First-principles data

crystal  space group  system  theory  remark  result
MgInAlO4  R3m  Fe substituting for Mg, 1 in 4  PBE  doubtful: the moment doesn't fit the electron count, so bands are partly filled on this k-mesh  total magnetic moment per cell 4.118 Bohr magnetons; maximum local spin moment 3.563 Bohr magnetons
zinc-blende CdSe  -  silver replacing cadmium (Ag_Cd), substituted fraction x = 1/16  RPBE  doubtful  total magnetic moment per cell 0.002 Bohr magnetons; maximum local spin moment 0.000 Bohr magnetons
Ge₅SiN₈  Pm, monoclinic  neutral vacant nitrogen site (Va_N) (site 6 of 8), supercell of 28 atoms  PBEsol  doubtful  total magnetic moment per cell 0.112 Bohr magnetons; maximum local spin moment 0.007 Bohr magnetons
ZrO2  P42/nmc  neutral Zr vacancy, 24-atom cell  PBEsol  -  total magnetic moment per cell 4 Bohr magnetons; maximum local spin moment 0.405 Bohr magnetons
YSeH  P-6m2, hexagonal  neutral vacant yttrium site (Va_Y), supercell of 24 atoms  PBEsol  doubtful  total magnetic moment per cell 0.238 Bohr magnetons; maximum local spin moment 0.021 Bohr magnetons
CuPt-ordered InAlP₂  -  germanium replacing phosphorus (Ge_P) (next to 1 Al and 3 In), -2.4% (0001) biaxial strain ({111} of the parent cubic lattice), 25% Ge-doped  PBEsol  doubtful  total magnetic moment per cell 0.306 Bohr magnetons; maximum local spin moment 0.115 Bohr magnetons
SnMoS₄  P-6m2, hexagonal  phosphorus replacing sulfur (P_S) (next to 3 Mo), substituted fraction x = 1/16  PBE+D3(BJ)  doubtful  total magnetic moment per cell 0.105 Bohr magnetons; maximum local spin moment 0.017 Bohr magnetons
NaSnP  Cmc2₁, orthorhombic  germanium replacing phosphorus (Ge_P), biaxially strained by +1% in the ordered crystal's own (10-10) plane, 1 out of 8  PBE  doubtful  total magnetic moment per cell 0.467 Bohr magnetons; maximum local spin moment 0.059 Bohr magnetons
In₃Al₂P₅  Cm, monoclinic  neutral vacant aluminum site (Va_Al) (site 1 of 2), supercell of 30 atoms  PBE+D3  doubtful: the moment doesn't fit the electron count, so bands are partly filled on this k-mesh  total magnetic moment per cell 1.579 Bohr magnetons; maximum local spin moment 0.508 Bohr magnetons
HfTiO₄  C2/m, monoclinic  neutral hydrogen interstitial defect (Hᵢ), supercell of 36 atoms  PBEsol  -  total magnetic moment per cell 1 Bohr magnetons; maximum local spin moment 0.355 Bohr magnetons
chalcopyrite MgSiP₂  I-42d, tetragonal  neutral vacant phosphorus site (Va_P), supercell of 32 atoms  r2SCAN  -  total magnetic moment per cell 1 Bohr magnetons; maximum local spin moment 0.116 Bohr magnetons
ZrSnS₂Se₂  P3m1, trigonal  arsenic replacing sulfur (As_S) (next to 3 Sn), substituted fraction x = 1/8  PBE+D3(BJ)  doubtful: the moment doesn't fit the electron count, so bands are partly filled on this k-mesh  total magnetic moment per cell 0.894 Bohr magnetons; maximum local spin moment 0.148 Bohr magnetons
CdIn₂O₄  I4₁/amd, tetragonal  nitrogen replacing oxygen (N_O), substituted fraction x = 1/16  PBEsol  -  total magnetic moment per cell 0.999 Bohr magnetons; maximum local spin moment 0.412 Bohr magnetons
LuF3  P-3m1  Ba substituting for Lu, 1 in 9  r2SCAN  doubtful  total magnetic moment per cell 1 Bohr magnetons; maximum local spin moment 0.115 Bohr magnetons
MgZn₃O₄  P-43m, cubic  copper replacing zinc (Cu_Zn), 16.7% Cu-doped  PBE  -  total magnetic moment per cell 1 Bohr magnetons; maximum local spin moment 0.562 Bohr magnetons
Sc4Y2O9  R3  neutral Y vacancy (7-fold site), 60-atom cell  PBEsol  -  total magnetic moment per cell 2.983 Bohr magnetons; maximum local spin moment 0.421 Bohr magnetons
RbH  I4/mmm, tetragonal  neutral hydrogen self-interstitial (Hᵢ), -2% biaxial strain in the (001) plane, 32-atom supercell  HSE06  doubtful  total magnetic moment per cell 1 Bohr magnetons
h-MgO  -  neutral vacant magnesium site (Va_Mg), supercell of 32 atoms  PBE  -  total magnetic moment per cell 1.955 Bohr magnetons; maximum local spin moment 0.296 Bohr magnetons
MgI2  -  neutral Mg vacancy in a sheet, 36-atom cell  LDA  doubtful: the moment doesn't fit the electron count, so bands are partly filled on this k-mesh  total magnetic moment per cell 1.815 Bohr magnetons; maximum local spin moment 0.126 Bohr magnetons
Ta₂O₅  Cmmm, orthorhombic  chlorine replacing oxygen (Cl_O) (site 1 of 3), 5% Cl-doped  PBEsol  doubtful  total magnetic moment per cell 0.202 Bohr magnetons; maximum local spin moment 0.052 Bohr magnetons
Sc₃YAl₂N₆  Cm, monoclinic  carbon replacing nitrogen (C_N) (site 6 of 6), 16.7% C-doped  PBEsol  -  total magnetic moment per cell 0.986 Bohr magnetons; maximum local spin moment 0.287 Bohr magnetons
NaLiTa₂O₆  R3, rhombohedral  molybdenum replacing tantalum (Mo_Ta) (site 1 of 2), substituted fraction x = 1/8  r2SCAN+rVV10  doubtful  total magnetic moment per cell 1 Bohr magnetons; maximum local spin moment 0.718 Bohr magnetons
In₃Al₆CN₈  P1, triclinic  far configuration  PBE  -  total magnetic moment per cell 2 Bohr magnetons; maximum local spin moment 0.298 Bohr magnetons
tetragonal spinel Mn₃O₄  -  zinc replacing manganese (Zn_Mn) (site 1 of 2), 16.7% Zn-doped  PBE  not the ground state  total magnetic moment per cell 21 Bohr magnetons; maximum local spin moment 3.764 Bohr magnetons
InGaSe2  -  Zn substituting for In in a sheet, 1 in 8  PBEsol+D3  doubtful: the moment doesn't fit the electron count, so bands are partly filled on this k-mesh  total magnetic moment per cell 0.593 Bohr magnetons; maximum local spin moment 0.103 Bohr magnetons
MgZnTe₂  R3m, rhombohedral  neutral vacant zinc site (Va_Zn) (site 1 of 2), supercell of 32 atoms  optB88-vdW  doubtful: the moment doesn't fit the electron count, so bands are partly filled on this k-mesh  total magnetic moment per cell 1.509 Bohr magnetons; maximum local spin moment 0.345 Bohr magnetons
BaSrTi2O6  R3m  N substituting for O (5-fold site), 16.7% N  r2SCAN  -  total magnetic moment per cell 1 Bohr magnetons; maximum local spin moment 0.655 Bohr magnetons
diamond cubic Si  Fd-3m, cubic  neutral lattice vacancy (Va_Si), supercell of 54 atoms  LDA  doubtful  total magnetic moment per cell 0.245 Bohr magnetons; maximum local spin moment 0.014 Bohr magnetons
K₃P  P6₃/mmc, hexagonal  neutral vacant potassium site (Va_K) (11-fold site), supercell of 24 atoms  SCAN  doubtful  total magnetic moment per cell 1 Bohr magnetons
Ge₂SnSiO₈  Immm, orthorhombic  neutral vacant germanium site (Va_Ge), supercell of 36 atoms  r2SCAN  -  total magnetic moment per cell 3.996 Bohr magnetons; maximum local spin moment 0.486 Bohr magnetons
tetragonal BaTiO₃  P4mm, tetragonal  neutral vacant titanium site (Va_Ti), supercell of 30 atoms  PBE  -  total magnetic moment per cell 4 Bohr magnetons; maximum local spin moment 0.457 Bohr magnetons
Zn₅S₄Se  I-4, tetragonal  gallium replacing zinc (Ga_Zn) (next to 4 S), substituted fraction x = 1/15  PBE  -  total magnetic moment per cell 0.923 Bohr magnetons; maximum local spin moment 0.253 Bohr magnetons